Compound & Case & Method & Remark & Result \\
\hline
hydroxylated α-Al2O3(1-102), with 4.1 terminal OH and 4.1 bridging OH per nm², after adsorbing 1.6 HCl per nm² & reaction HCl(g) → HCl(surface, split or whole), 1.22 nm² supercell & rev-vdW-DF2//r2SCAN+rVV10 & not checked against measurements; the starting surface has a lower form & avg. reaction energy, zero to current coverage -2.06 eV; avg. reaction energy, initial coverage 0.8 nm⁻², final coverage as stated -2.06 eV \\
hydroxylated tetragonal SrTiO3(001) surface with SrO termination in reconstructed form, carrying OH that bridge two Sr and lattice OH, after 3.3 OH per nm² were exchanged for Cl & reaction OH(surface) + HCl(g) → Cl(surface) + H2O(g), 1.21 nm² supercell & HSE06//r2SCAN+rVV10 & not checked against measurements & avg. reaction energy, zero to current coverage -0.98 eV; avg. reaction energy, initial coverage 1.7 nm⁻², final coverage as stated -0.87 eV \\